Pt3Zn2 (space group P4/mmm, no. 123) | BEEF-vdW | electronic density of states near the Fermi level (within about 0.2 eV) 0.459 states/eV per atom
HfPd2Si2 (100) surface (space group I4/mmm, no. 139), thickness t = 5.8 Å | WC | workfunction 4.65 eV
Zr4Ti2NbBi (space group Amm2) | PBEsol | average volume per atom 20.4 Å³ per atom
Hf3AuN (space group Pm-3m, no. 221) | LDA | electronic density of states near the Fermi level (within about 0.4 eV) 0.547 states/eV per atom